Computed values

Compound & Space group & Theory & Result \\
\hline
Ce2Ac2O7 & #227 & DFT-r2SCAN & n(Ac 5f) per atom summed over filled states 0.4; occupied Ac 5f band centre relative to the VBM -1.07 eV; n(O 2p) per atom summed over filled states 4.7; occupied O 2p band centre relative to the VBM -1.29 eV \\
Ag6MnGeS8 & #216 & DFT-r2SCAN & n(Ge 4p) per atom summed over filled states 2.2; n(S 3p) per atom summed over filled states 4.7; occupied S 3p band center relative to the Fermi level -3.23 eV \\